First-principles data

When a C substitutional on N (C$_{\mathrm{N}}$) (6-fold site) in tetragonal magnesium boron nitride (Mg$_{3}$BN$_{3}$) (P4/mmm) (1 in 24) is calculated with HISS, the calculated largest E$_{g}$ near the Fermi energy is 1.125 eV, the calculated energy of the lowest unoccupied state relative to the highest occupied state is 0.000 eV, the net spin magnetic moment per cell is 1 Bohr magnetons and the highest spin moment of any atom is 0.499 Bohr magnetons.